Simulation summary

zinc blende aluminum arsenide (F-43m), Mn dopant on an Al site (MnAl) by r²SCAN → d_min(Mn–As), q = 0 2.48 angstrom, Δr(Mn) from the lattice site, q = 0 0.03 angstrom, d_min(Mn–As), q = -1 2.50 angstrom, Δr(Mn) from the lattice site, q = -1 0.03 angstrom